Computed values

| formula | symmetry | method | result |
|---|---|---|---|
| La2Si4CN6 | Pnma | r2SCAN meta-GGA | CBM effective mass 1.40 m_e |
| orthorhombic La₃Zn₄Ge₄ | Immm, no. 71 | r2SCAN meta-GGA | 5d-projected electron count per La site in the occupied bands 2.4; centroid of the occupied La 5d PDOS (E_F = 0) -2.29 eV; 4f-projected electron count per La site in the occupied bands 0.2; centroid of the occupied La 4f PDOS (E_F = 0) -1.88 eV; 3d-projected electron count per Zn site in the occupied bands 9.9; centroid of the occupied Zn 3d PDOS (E_F = 0) -7.84 eV |
| cubic Na₂Sr₆Rh | Fm3̄m, no. 225 | r2SCAN meta-GGA | Sr 4d partial density of states at the Fermi level per eV per Sr atom 0.61; Rh 4d partial density of states at the Fermi level per eV per Rh atom 0.11 |
| orthorhombic U₃O₈ | Cmmm, no. 65 | r²SCAN+U | b-axis hole effective mass 27 m_e |